Calculated properties

Crystal & Symmetry & Functional & Smallest direct gap from eigenvalue self-consistent GW0 [eV] \\
\hline
Al$_2$MgSe$_2$S$_2$ & R$\bar{3}$m, no. 166 & evGW0 from r²SCAN & 4.29 \\